Computed values

When an F atom (in C5HF6O2; bonded to C; F-C 1.33 Å; one of 3 alike) of reacted hexafluoroacetylacetone (enol) (split into C5HF6O2 (on Hf) and H (on O)) on fluorinated monoclinic HfO2(001) surface with 7.6 bridging F atoms per nm² (0.95 nm⁻² coverage) is calculated with PBEsol ΔSCF on r2SCAN+rVV10 geometries (remark: its lab check passed, but had no case like this; one of several forms of this termination; the surface is metastable, as it has a lower form; other products may be lower), the binding energy E_b of the fluorine 1s level with respect to the vacuum level of the surface without adsorbates (calibrated to one measured line) is 693.73 eV.